Computed values

| formula | space group | case | functional | remark | result |
|---|---|---|---|---|---|
| Ni3Si | Pm-3m | Re migration by the vacancy mechanism, on Ni's site, paired with a vacancy of Ni, rich limits set by the pure elements or spontaneous vacancies, ignoring other compounds | optB86b-vdW on r2SCAN geometries | the same calculation in r2SCAN missed its lab check; diffusion in real samples may be far faster | Ni-rich activation energy for diffusion via equilibrium vacancies 2.45 eV; Si-rich activation energy for diffusion via equilibrium vacancies 1.85 eV |
| Ir | #225 | vacancy-mediated antimony diffusion, substitutional on the Ir site, paired with V_Ir | r2SCAN | this method missed its lab check on differences between solutes | Q with thermal equilibrium vacancies 3.74 eV; activation energy of diffusion at a fixed vacancy concentration 2.08 eV |
| CoSi₂ | #225 | vacancy-mediated potassium diffusion, substitutional on the Si site, paired with a Si vacancy, chemical potentials limited by the elemental phases or spontaneous vacancy formation, competing compounds neglected | PBEsol on r2SCAN geometries | the same calculation in r2SCAN missed its lab check; an upper bound; diffusion in real samples may be far faster | Co-rich activation energy for diffusion via equilibrium vacancies 1.25 eV; Si-rich activation energy for diffusion via equilibrium vacancies 2.12 eV |
| TiSi₂ | #63 | vacancy-mediated cadmium diffusion, replacing silicon, paired with a silicon vacancy, axes a < c < b, rich limits from the pure elements or spontaneous vacancy formation, competing compounds not considered | RPBE on r2SCAN geometries | the same calculation in r2SCAN missed its lab check; diffusion in real samples may be far faster | Ti-rich activation energy for diffusion via equilibrium vacancies 0.69 eV; Si-rich activation energy for diffusion via equilibrium vacancies 1.38 eV |
| Ta₂C | #164 | vacancy-mediated magnesium diffusion, substitutional on the Ta site, paired with a Ta vacancy, chemical potentials limited by the elemental phases or spontaneous vacancy formation, competing compounds neglected | PBEsol on r2SCAN geometries | the same calculation in r2SCAN missed its lab check; diffusion in real samples may be far faster | Ta-rich activation energy for diffusion via equilibrium vacancies 8.58 eV; C-rich activation energy for diffusion via equilibrium vacancies 7.58 eV |
| Ni2Si | Pnma | Bi migration by the vacancy mechanism, starting from Bi on Ni's site and a vacancy of Ni, whose lowest pair has Bi moved to Si's site, axes b < a < c, rich limits set by the pure elements or spontaneous vacancies, ignoring other compounds | optB86b-vdW on r2SCAN geometries | the same calculation in r2SCAN missed its lab check; an upper bound; diffusion in real samples may be far faster | Ni-rich activation energy for diffusion via equilibrium vacancies 1.87 eV; Si-rich activation energy for diffusion via equilibrium vacancies 1.06 eV |
| MoSi₂ | #139 | vacancy-mediated chromium diffusion, substitutional on the Mo site, paired with a Mo vacancy, chemical potentials limited by the elemental phases or spontaneous vacancy formation, competing compounds neglected | r2SCAN | this method missed its lab check; may not be converged with the cell's size; an upper bound; diffusion in real samples may be far faster | Mo-rich activation energy for diffusion via equilibrium vacancies 10.34 eV; Si-rich activation energy for diffusion via equilibrium vacancies 8.92 eV |
| MoP | #187 | vacancy-mediated rhodium diffusion, substitutional on the P site, paired with a P vacancy, chemical potentials limited by the elemental phases or spontaneous vacancy formation, competing compounds neglected | PBEsol on r2SCAN geometries | the same calculation in r2SCAN missed its lab check; an upper bound; diffusion in real samples may be far faster | Mo-rich activation energy for diffusion via equilibrium vacancies 3.23 eV; P-rich activation energy for diffusion via equilibrium vacancies 4.75 eV |
| NbSi₂ | #180 | vacancy-mediated iron diffusion, substitutional on the Nb site, paired with a Nb vacancy, chemical potentials limited by the elemental phases or spontaneous vacancy formation, competing compounds neglected | PBEsol on r2SCAN geometries | the same calculation in r2SCAN missed its lab check; an upper bound; diffusion in real samples may be far faster | Nb-rich activation energy for diffusion via equilibrium vacancies 8.43 eV; Si-rich activation energy for diffusion via equilibrium vacancies 6.45 eV |
| TiAlN₂ | #141 | vacancy-mediated palladium diffusion, alloy with ordered site occupancy, diffusing atom at a N lattice site, forming a pair with a missing N atom | r2SCAN | this method missed its lab check; diffusion in real samples may be far faster | Ea for diffusion, equilibrium cv, vs. N₂ 6.82 eV |
| TiTaN2 | I41/amd | Sb migration by the vacancy mechanism, an ordered alloy, on N's site, paired with a vacancy of N | RPBE on r2SCAN geometries | the same calculation in r2SCAN missed its lab check; diffusion in real samples may be far faster | Ea for diffusion, equilibrium cv, vs. N₂ 3.25 eV |
| RuAl | Pm-3m | In migration by the vacancy mechanism, on Al's site, paired with a vacancy of Al, rich limits set by the pure elements or spontaneous vacancies, ignoring other compounds | r2SCAN | this method missed its lab check; a structure wasn't relaxed in its final electronic state; an upper bound; the vacancy wasn't relaxed in its final electronic state; diffusion in real samples may be far faster | Ru-rich activation energy for diffusion via equilibrium vacancies 5.51 eV; Al-rich activation energy for diffusion via equilibrium vacancies 6.94 eV |
| CuAl₂ | #140 | vacancy-mediated cadmium diffusion, substitutional on the Al site, paired with an Al vacancy, chemical potentials limited by the elemental phases or spontaneous vacancy formation, competing compounds neglected | PBEsol on r2SCAN geometries | the same calculation in r2SCAN missed its lab check; an upper bound; diffusion in real samples may be far faster | Cu-rich activation energy for diffusion via equilibrium vacancies 1.73 eV; Al-rich activation energy for diffusion via equilibrium vacancies 2.00 eV |
| Al₃Sc | #221 | vacancy-mediated rhenium diffusion, substitutional on the Al site, paired with an Al vacancy, chemical potentials limited by the elemental phases or spontaneous vacancy formation, competing compounds neglected | PBEsol on r2SCAN geometries | the same calculation in r2SCAN missed its lab check; diffusion in real samples may be far faster | Al-rich activation energy for diffusion via equilibrium vacancies 3.90 eV; Sc-rich activation energy for diffusion via equilibrium vacancies 3.27 eV |
| Pd2Si | P-62m | Nb migration by the vacancy mechanism, on Pd's site, paired with a vacancy of Pd, rich limits set by the pure elements or spontaneous vacancies, ignoring other compounds | RPBE on r2SCAN geometries | the same calculation in r2SCAN missed its lab check; diffusion in real samples may be far faster | Pd-rich activation energy for diffusion via equilibrium vacancies 3.00 eV; Si-rich activation energy for diffusion via equilibrium vacancies 2.01 eV |
| NbN | #187 | vacancy-mediated palladium diffusion, substitutional on the Nb site, paired with a Nb vacancy, chemical potentials limited by the elemental phases or spontaneous vacancy formation, competing compounds neglected | PBEsol on r2SCAN geometries | the same calculation in r2SCAN missed its lab check; diffusion in real samples may be far faster | Nb-rich activation energy for diffusion via equilibrium vacancies 5.85 eV; N-rich activation energy for diffusion via equilibrium vacancies 3.19 eV |
| Ti | #194 | vacancy-mediated lanthanum diffusion, substitutional on the Ti site, paired with V_Ti | optB86b-vdW on r2SCAN geometries | the same calculation in r2SCAN missed its lab check on differences between solutes | Q with thermal equilibrium vacancies 2.26 eV; activation energy of diffusion at a fixed vacancy concentration 0.08 eV |
| Ru2Al3 | I4/mmm | Ga migration by the vacancy mechanism, on Al's site, paired with a vacancy of Al, rich limits set by the pure elements or spontaneous vacancies, ignoring other compounds | RPBE on r2SCAN geometries | the same calculation in r2SCAN missed its lab check; an upper bound; diffusion in real samples may be far faster | Ru-rich activation energy for diffusion via equilibrium vacancies 2.53 eV; Al-rich activation energy for diffusion via equilibrium vacancies 3.65 eV |
| RuSi | #221 | vacancy-mediated iron diffusion, substitutional on the Si site, paired with a Si vacancy, chemical potentials limited by the elemental phases or spontaneous vacancy formation, competing compounds neglected | r2SCAN | this method missed its lab check; diffusion in real samples may be far faster | Ru-rich activation energy for diffusion via equilibrium vacancies 3.31 eV; Si-rich activation energy for diffusion via equilibrium vacancies 3.57 eV |
| ZrC | #225 | vacancy-mediated magnesium diffusion, substitutional on the Zr site, paired with a Zr vacancy, chemical potentials limited by the elemental phases or spontaneous vacancy formation, competing compounds neglected | optB86b-vdW on r2SCAN geometries | the same calculation in r2SCAN missed its lab check; a lower path may be missing; diffusion in real samples may be far faster | Zr-rich activation energy for diffusion via equilibrium vacancies 11.29 eV; C-rich activation energy for diffusion via equilibrium vacancies 10.11 eV |
| TaN | P-62m | Os migration by the vacancy mechanism, on Ta's site, paired with a vacancy of Ta, rich limits set by the pure elements or spontaneous vacancies, ignoring other compounds | PBEsol on r2SCAN geometries | the same calculation in r2SCAN missed its lab check; may not be converged with the cell's size; diffusion in real samples may be far faster | Ta-rich activation energy for diffusion via equilibrium vacancies 6.41 eV; N-rich activation energy for diffusion via equilibrium vacancies 3.73 eV |
| MoN | #62 | vacancy-mediated gold diffusion, replacing molybdenum, paired with a molybdenum vacancy, axes b < c < a, rich limits from the pure elements or spontaneous vacancy formation, competing compounds not considered | optB86b-vdW on r2SCAN geometries | the same calculation in r2SCAN missed its lab check; the perfect host can distort, which makes this less sure; a structure wasn't relaxed in its final electronic state; diffusion in real samples may be far faster | Mo-rich activation energy for diffusion via equilibrium vacancies 3.38 eV; N-rich activation energy for diffusion via equilibrium vacancies 2.31 eV |
| ScAl | #221 | vacancy-mediated lithium diffusion, substitutional on the Al site, paired with an Al vacancy, chemical potentials limited by the elemental phases or spontaneous vacancy formation, competing compounds neglected | PBEsol on r2SCAN geometries | the same calculation in r2SCAN missed its lab check; the whole cell distorts, so it may depend on the cell's size; an upper bound; diffusion in real samples may be far faster | Sc-rich activation energy for diffusion via equilibrium vacancies 3.38 eV; Al-rich activation energy for diffusion via equilibrium vacancies 4.31 eV |
| Ti₂AlC | #194 | vacancy-mediated chromium diffusion, substitutional on the Al site, paired with V_Al | optB86b-vdW on r2SCAN geometries | the same calculation in r2SCAN missed its lab check; diffusion in real samples may be far faster | activation energy of diffusion with equilibrium vacancies, referenced to bulk Al 3.73 eV |